{"formula": "MgNiIn(101) slab", "sg": "Fddd, no. 70", "case": "without spin polarization", "xc": "DFT (r2SCAN)", "work function [eV]": 4.08}
{"formula": "DyPtAs(0001) slab", "sg": "P6_3/mmc, no. 194", "xc": "DFT (r2SCAN)", "work function [eV]": 2.26}